{"formula": "KRbFBr", "sg": "Pmmm", "case": "under 3 GPa", "xc": "GGA-PBEsol", "longest distance from K to its first shell of neighbours [Å]": 3.670, "change in volume [%]": -10.66}